At the hybrid DFT (HSE06) level, a vanadium atom occupying a Si lattice site neighboring the C vacancy in 4H-SiC (on the hexagonal C and hexagonal Si sites, net moment 1 μB at charge 0 and 0 μB at charge -1) (remark: the spin is unsure; a lower electronic state was found; the carrier changes its orbital on the way; from an extrapolated curve; such barriers missed their lab check, and real ones can be far lower) shows an Eb,p (classical, CC diagram, q = -1 before capture) of 0.65 eV.
According to r²SCAN on r²SCAN+rVV10 geometries, an O atom (bonded to C; one of 3 alike) of intact adsorbed dicobalt hexacarbonyl tert-butylacetylene on bare (1̄11) surface of monoclinic ZrO₂ (adsorbed at an areal density of 0.75/nm²) (remark: at best metastable, as a reacted form is lower) has a Bader charge on O in the ground state of -1.21 e and a range of initial-state O 1s core-level shifts among like atoms (max − min) of 0.23 eV.
According to r²SCAN on r²SCAN+rVV10 geometries, a C atom (bonded to 2 F, and to 2 Si and 2 Ti of the surface) of intact adsorbed CF2 on bare C54-TiSi2(001) (coverage 0.64 per nm²) (remark: the thin slab distorts; the surface is metastable, as it has a lower form; at best metastable, as a reacted form is lower) has a Bader charge on C in the ground state of -0.36 e, a QTAIM charge of C in the presence of the core hole, including the hole's charge of -0.64 e and a Bader electrons gained by the adsorbate upon core-hole creation (overestimates the charge transfer) of 0.81.
At the PBE0-D3(BJ)//ωB97X-D3(BJ) level, the product complex of the gas-phase protolysis Ni(EtCp)2 + HI → Ni(EtCp)I + EtCpH (triplet; EtCpH: 1-ethylcyclopentadiene) (remark: not checked against measurements) shows a relative enthalpy ΔH at 298 K (isolated reactants taken as zero) of -61.8 kJ/mol.